Within PBEsol ΔSCF on r2SCAN+rVV10 geometries, a surface W atom (bonded to 10 W, and to O of the adsorbate; level with the adsorbate-free surface's top heavy atom; one of 2 alike) beside reacted acetic acid (split into C2H4O (on W) and O (on W)) on adsorbate-free W (110) facet (areal coverage of 0.88 per square nanometer) (remark: its lab check passed, but had no case like this; other products may be lower) is found to have an EB(W 4f7/2) (EF = 0, calibrated to one experimental line) of 31.30 eV and an EB(W 4f7/2) − EB(substrate W 4f7/2) of -0.09 eV.